Computed values

With LDA, we obtain for La2AgCu3 (Pmm2) a mean density of states in a window of roughly ±0.2 eV centred on EF of 0.660 states/eV per atom.
With HSEsol+SOC, we obtain for InSbSn (No. 156) (+0.75% axial strain in the [0001] direction) a mean density of states in a window of roughly ±0.2 eV centred on EF of 0.299 states/eV per atom, an average Fermi velocity of 10.50 10⁵ m/s, a strain energy per atom of 0.161 meV/atom and a uniaxial stress (tension positive) of 0.283 GPa.
With HSE06, we obtain for Al4AsTe3 (No. 139) a mean density of states in a window of roughly ±0.2 eV centred on EF of 0.288 states/eV per atom.
With GGA-PBEsol, we obtain for Au2GeMgO4 (No. 82) (using the MgAg2GeO4 cell parameters) a mean density of states in a window of roughly ±0.2 eV centred on EF of 0.389 states/eV per atom.
Calculations on Ga2Mg (No. 189) with HSE06 yield a mean density of states in a window of roughly ±0.2 eV centred on EF of 0.383 states/eV per atom.
With HSE12s+SOC, we obtain for MgLaPt2Al2 (P-3m1) a mean density of states in a window of roughly ±0.2 eV centred on EF of 0.487 states/eV per atom.
Calculations on Nb2NiSi2 (No. 71) with HISS yield a mean density of states in a window of roughly ±0.2 eV centred on EF of 0.163 states/eV per atom.
With HISS+SOC, we obtain for PdPtSn4 (P4/mmm) a mean density of states in a window of roughly ±0.2 eV centred on EF of 0.230 states/eV per atom.
Calculations on La4CuGa (P4/mmm) with rev-vdW-DF2 yield a mean density of states in a window of roughly ±0.2 eV centred on EF of 1.065 states/eV per atom.
With HISS+SOC, we obtain for CuMoZn (No. 99) a mean density of states in a window of roughly ±0.2 eV centred on EF of 0.374 states/eV per atom.
Calculations on InLa7 (No. 225) (+3% axial strain in the [110] direction) with HSE06 yield a mean density of states in a window of roughly ±0.2 eV centred on EF of 1.131 states/eV per atom, a strain energy per atom of 2.152 meV/atom and a uniaxial stress (tension positive) of 0.743 GPa.
Calculations on α-tin (+4.5% isotropic strain within the (001) plane) with GGA-PBEsol yield a mean density of states in a window of roughly ±0.2 eV centred on EF of 0.118 states/eV per atom, a strain energy per atom of 23.32 meV/atom and a half-trace of the in-plane stress tensor (compression negative) of 2.283 GPa.
With r²SCAN, we obtain for InRhRuTi (No. 216) a mean density of states in a window of roughly ±0.2 eV centred on EF of 0.136 states/eV per atom, a direction-averaged ωp of 1.537 eV and a direction-averaged resistivity scaling figure of merit (ρ0λ) of 76.16 10⁻¹⁶ Ω m².
With AM05, we obtain for Pd2Pt (No. 63) (-4.5% axial strain in the [001] direction) a mean density of states in a window of roughly ±0.2 eV centred on EF of 1.860 states/eV per atom.
Calculations on Nb5W (C2/m) with AM05 yield a mean density of states in a window of roughly ±0.2 eV centred on EF of 1.209 states/eV per atom.
Calculations on CdInRh2 (No. 225) with MS-PBEl yield a mean density of states in a window of roughly ±0.2 eV centred on EF of 0.353 states/eV per atom and an average Fermi velocity of 6.315 10⁵ m/s.